Calculations on GaCa2Sr (space group P4/mmm) with LDA yield a lowest zone-center optical phonon frequency (negative if imaginary) of 62.25 1/cm.

With PBEsol+SOC, we obtain for C15 Co2La (space group Fd-3m) a density of states N(E) averaged over approximately EF ± 0.2 eV of 1.350 states/eV per atom, a maximum local spin moment of 0.768 μ_B and a largest orbital moment magnitude on any atom of 0.067 μ_B.

With HSE12s, we obtain for Be2Si2PSb3 (space group C2) a computed direct band gap of 1.220 eV.

As measured, Mg2GeO4 (spinel, Fd-3m) has an optical gap of 5.1 eV (film, spectroscopic ellipsometry). With HSE06, we obtain for Mg2GeO4 (space group Cmc21) a computed direct band gap of 5.399 eV.

With HSE06, we obtain for InAlNSb (space group R3m) a computed band gap of 0.00 eV.

Calculations on rocksalt InAs (space group Fm-3m) ((001) plane strained biaxially by +1%) with PBEsol yield a lowest zone-center optical phonon frequency (negative if imaginary) of 107.7 1/cm.

Calculations on Sn3ZnRu4La2 (space group P-4m2) (fixed La2Ru4ZnGe3 cell) with HSE12s+SOC yield a density of states N(E) averaged over approximately EF ± 0.2 eV of 0.324 states/eV per atom.

Calculations on GaMn (space group P213) with PBEsol yield a net spin moment of 1.01 Bohr magnetons per atom.

Calculations on TaSe2 (space group R-3m) (uniaxial strain ∥ [11-20]: -2.25%, transverse dimensions constant) with HSE06+D3(BJ) yield a density of states N(E) averaged over approximately EF ± 0.2 eV of 0.398 states/eV per atom, a ⟨vF⟩ of 6.861 10⁵ m/s, an energy difference ΔE with respect to the unstrained lattice of 4.954 meV atom⁻¹ and a uniaxial stress (tension positive) of -3.567 GPa.

With PBEsol, we obtain for Mg4InGaBi2N8 (space group Pm) a computed direct band gap of 0.368 eV.

With PET-OMAD-S (machine-learned potential), we obtain for SiSn (space group Pmma) a mean atomic volume of 26.6 Å^3/atom.

Calculations on MgSiSe3 (space group R-3) with r2SCAN yield a lowest zone-center optical phonon frequency (negative if imaginary) of 106.7 1/cm, a ⟨ε∞⟩ of 8.543 and a directionally averaged long-wavelength refractive index of 2.923.